DFT results

r2SCAN gives tetragonal AgCd₂GaO₄(100) in No. 121 (10.2 Å thick) an electron affinity of 6.09 eV.
PBEsol predicts that orthorhombic Cd₅SSe₄(100) in No. 71 (7.9 Å thick) has an electron affinity of 5.02 eV.
BEEF-vdW predicts that trigonal Pb₂Sn₄S₃Se₃(10-10) in No. 164 (3.6 Å thick) has an electron affinity of 4.11 eV.
HSE06 gives the (100) surface of SrSbO2Cl in Cmcm (11.3 Å film) an electron affinity of 3.78 eV.
vdW-DF2 gives tetragonal In₄GaP₅(100) in No. 119 (4.1 Å thick) an electron affinity of 4.25 eV.
r2SCAN+D3(BJ)-ATM predicts that a neutral Sb vacancy in a sheet of SbAsO3 (30-atom cell) (remark: doubtful) has an electron affinity of 5.75 eV.
HSE12s gives monoclinic Ag₂TeO₃(001) in No. 14 (3.6 Å thick) an electron affinity of 2.21 eV.
LDA gives monoclinic LaBS₃(100) in No. 11 (20.1 Å thick) an electron affinity of 4.24 eV.
HLE17 predicts that the (100) surface of Cs3H2F in I4/mmm (8.7 Å film) has an electron affinity of 1.02 eV.
r2SCAN+SOC predicts that tetragonal MgIn₂Se₄(101) in No. 121 (15.5 Å thick) has an electron affinity of 4.76 eV.
PBEsol gives tetragonal Cd₄SSe₂Te(100) in No. 121 (12.2 Å thick) (remark: doubtful: the cell's symmetry or starting geometry may have kept it from a lower structure) an electron affinity of 4.47 eV.
HSE12s gives tetragonal Ag₄SiO₄(001) in No. 86 (7.0 Å thick) an electron affinity of 5.67 eV.
r2SCAN gives orthorhombic Cu₂GeS₂Se(010) in No. 44 (5.6 Å thick) an electron affinity of 4.59 eV.
LDA gives an ultrathin sheet of In₂Ga₂S₃Se (remark: doubtful) an electron affinity of 4.70 eV.
HSE06 predicts that monoclinic KAuCl₄(001) in No. 14 (6.0 Å thick) has an electron affinity of 4.76 eV.
r2SCAN gives monoclinic Ga₂Al₃As₅(010) in No. 8 (8.0 Å thick) an electron affinity of 4.05 eV.
HSE06 gives rhombohedral InGa₄PSb₄(11-20) in No. 160 (4.3 Å thick) an electron affinity of 3.62 eV.
r2SCAN predicts that tetragonal AlTiTaO₆(100) in No. 102 (6.9 Å thick) has an electron affinity of 5.32 eV.
HISS predicts that an ultrathin sheet of monoclinic NiS₂ in No. 14 (1 monolayer) has an electron affinity of 3.55 eV.
HISS gives the (110) surface of CsKAgSb in Ama2 (5.1 Å film) an electron affinity of 1.73 eV.
PBEsol gives rhombohedral Ga₃AlP₃Sb(11-20) in No. 160 (7.9 Å thick) an electron affinity of 4.20 eV.
MS1 gives monoclinic In₂Ga₂AlN₅(100) in No. 5 (14.8 Å thick) an electron affinity of 5.11 eV.
HSE06 predicts that tetragonal Cd₄SnSe₅(100) in No. 139 (4.0 Å thick) has an electron affinity of 3.69 eV.
vdW-DF3-opt2 gives a thin film exposing the (100) face of Na₄InBr₅ (approx. thickness: 14 Å, orientation: {310} (parent cubic basis)) an electron affinity of 2.27 eV.